DFT results

At the r2SCAN+rVV10//rev-vdW-DF2 level, the reaction AlH3(N(CH3)3)* → AlH2(N(CH3)3)* + H* on Al-terminated Al3Ti(110) precovered with 10.0 Cl per nm² (supercell area of 1.4 nm²) (remark: the same calculation in rev-vdW-DF2 missed its lab check on clean surfaces' barriers; the layer has a lower arrangement that the search missed; the surface itself rearranges; the layer rearranges into a higher form than its reference, and a lower one may exist; may include a further rebuilding of the surface; any barrier to entering the layer is left out; no saddle, and the path may rise further) shows an E$_{max}$ of the proposed path vs. gas-phase reactant of -0.61 eV.
At the rev-vdW-DF2 level, the reaction CoCp(CO)2* → CoCp(CO)* + CO* on Co/Si-terminated CoSi(100) precovered with 20.5 Co per nm² (supercell area of 1.56 nm²) (remark: this method missed its lab check on clean surfaces' barriers; no saddle was found on the path) shows an E$_{max}$ of the proposed path vs. gas-phase reactant of -3.32 eV.
At the r2SCAN+rVV10//rev-vdW-DF2 level, the reaction Al(CH3CH(CH2)CH3)3* → Al(CH3CH(CH2)CH3)2* + CH3CH(CH2)CH3* on Al-terminated D023-ZrAl3(110) (remark: the same calculation in rev-vdW-DF2 missed its lab check; no saddle, as the path falls straight to the products; a reactant or product has no intact minimum) shows an E$_{max}$ of the proposed path vs. gas-phase reactant of -1.63 eV.
At the r2SCAN+rVV10//rev-vdW-DF2 level, SiH$_{2}$I$_{2}$* dissociation to SiH$_{2}$I* + I* over Ti-precovered (17.6 nm⁻²), Si-terminated C54-TiSi$_{2}$(111) (supercell area of 1.36 nm²) (remark: the same calculation in rev-vdW-DF2 missed its lab check on clean surfaces' barriers; no saddle, as the path falls straight to the products; a reactant or product has no intact minimum; further bonds break past the saddle) shows an E$_{max}$ of the proposed path vs. gas-phase reactant of -1.02 eV.